amorphous SiO2 surface model (OH coverage = 4.1 nm⁻²), band of the antisymmetric Si-O stretch of O bonded to two Si (the lower in wavenumber of 2 such; one mode per cell) at the reacting site after the step O-H* + O-SiCl3* → (O)2SiCl2* + HCl (earlier: SiCl4 binds at O-H and loses Cl as HCl), 1.5 nm² surface cell by r2SCAN+rVV10 (remark: not checked against measurements; one small patch, and a learned potential made the glass; the product may have lower forms) → IR intensity per cell with the field normal to the surface 130 km/mol
(2×1) reconstruction of clean Si(001), band of the antisymmetric Ge-H stretch of GeH3 bonded to Ge (2 modes per cell) at the reacting site after the step GeH4(g) → GeH3* + H* (at neighbouring atoms of two dimers in one row (bare Ge and bare Ge)), 2.4 nm² surface cell by rev-vdW-DF2 (remark: not checked against measurements; the product may have lower forms) → IR intensity per cell with the field normal to the surface 11 km/mol